Calculated properties

GGA-PBEsol run on Al3Ga2CuY3 [#157], neutral aluminum vacancy defect (Vac(Al)), supercell of 27 atoms finished: DOS within ~0.4 eV of EF = 0.398 states/eV per atom
PET-OMat-S (machine-learned potential) run on TaMoS2Te2 [Pm] (remark: doubtful: it includes the strain energy of another functional's geometry) finished: E_f = -0.61 eV per atom
GGA-PBEsol run on Mo2TlPrO8 [#126], molybdenum-site tungsten (W(Mo)), 1/4 substitution finished: lattice parameter along the a axis = 6.227 angstrom, c-axis length = 9.573 angstrom, average distance from the impurity site to the 4 nearest atoms = 1.794 angstrom, atomic volume change ΔΩ/Ω0 = 0.495 %
HSE run on ferroelectric NbLiO3, oxygen-site sulfur (S(O)), 1/24 substitution (remark: doubtful: the cell isn't fully relaxed) finished: calculated widest gap in the density of states around EF = 3.241 eV, calculated energy gap between occupied and unoccupied states = 3.241 eV; vs measured: undoped NbLiO3 (trigonal, R3c): band gap = 4.0 eV